Mg5ScPd3Zn3 (Imm2) | PBEsol | V/N: 16.5 Å3/atom
ZnCd4In2S8 (I-4m2) | PBEsol+D3 | electron effective mass: 0.15 m_0
CaPdO3 (Cmcm) | PBEsol+DMFT | max. long-lived d moment (PM state): 0.000 μB | max. instantaneous d moment: 1.114 μB
SrCoF6 (R-3m), +0.75% strain applied along the [1-100] axis | PET-OMat-S (machine-learned potential) | softest optical mode frequency at q = 0 (negative if unstable): -57.07 1/cm